Q: What does DFT (PBEsol) give for TiVO₄(001) surface (space group C2/m) (film 6.2 angstroms in thickness)?
A: The E_surf is 0.66 J/m².

Task: estimate the vdW-DF3-opt1 result for Zr₄NbN₄(100) surface (space group I4/m) (film 7.1 angstroms in thickness) (remark: doubtful: it includes the strain energy of another functional's geometry).
Answer: E_surf 2.39 J/m²

Task: estimate the hybrid DFT (HSE06) result for CaLa₄Ag₅(110) surface (space group P4/mmm) (film 7.8 angstroms in thickness) (remark: doubtful: it includes the strain energy of another functional's geometry).
Answer: E_surf 0.76 J/m²

Q: What does DFT (r2SCAN) give for NbAuAl(112̄0) surface (space group P6₃/mmc) (film 4.4 angstroms in thickness)?
A: The E_surf is 1.52 J/m².

Task: estimate the SevenNet-0 (machine-learned potential) result for Ru₂AuAl₃(110) surface (space group P4/mmm) (film 8.7 angstroms in thickness).
Answer: E_surf 1.44 J/m²

Q: What does DFT (PBEsol) give for Ti₂TaMn(110) surface (space group P4/mmm) (film 4.2 angstroms in thickness)?
A: The E_surf is 2.29 J/m².

Task: estimate the DFT (PBEsol) result for AuSn₂Sb(112̄0) surface (space group R3m) (film 6.2 angstroms in thickness).
Answer: E_surf 0.51 J/m²

Task: estimate the PET-OMat-S (machine-learned potential) result for ordered CdS₀.₂Se₀.₂Te₀.₆(010) surface (space group Cm) (film 6.7 angstroms in thickness).
Answer: E_surf 0.23 J/m²

Q: What does PET-MAD-S 1.6 (machine-learned potential) give for YGe(001) surface (space group I4₁/amd) (film 5.3 angstroms in thickness)?
A: The E_surf is 1.04 J/m².

Q: What does DFT (r2SCAN) give for Au₆Ag₂In(010) surface (space group C2/m) (film 6.3 angstroms in thickness)?
A: The E_surf is 0.95 J/m².

Q: What does DFT (r2SCAN) give for the (010) surface of TiMoTaC3 (space group C2/m) (9.3 Å film)?
A: The E_surf is 3.45 J/m².

Q: What does DFT (PBEsol) give for MgHf₂O₅(001) surface (space group Cmcm) (film 15.5 angstroms in thickness)?
A: The E_surf is 1.84 J/m².